{"formula": "Sc3As2", "sg": "P4/m", "xc": "DFT (r2SCAN)", "shortest Sc–As distance [angstrom]": 2.64}
{"formula": "SnIn2CaTe4", "sg": "P2/m", "xc": "r²SCAN+rVV10", "partial DOS of Te 5p states at EF per eV and Te atom": 0.40}